DFT results

Within r²SCAN+rVV10, a neutral C atom on Si's site in clean Si(001)-2×1, calculated in a cell of four dimers (1.18 nm² surface cell) is found to have a Hirshfeld charge of the C atom (in the top atomic layer) of -0.31 e, a Hirshfeld charge of the C atom (in the second atomic layer) of -0.28 e, a Hirshfeld charge of the C atom (in the third atomic layer (between the dimer rows)) of -0.25 e, a Hirshfeld charge of the C atom (in the third atomic layer (under a dimer row)) of -0.28 e, a Hirshfeld charge of the C atom (in the fourth atomic layer (between the dimer rows)) of -0.25 e and a Hirshfeld charge of the C atom (in the fourth atomic layer (under a dimer row)) of -0.27 e.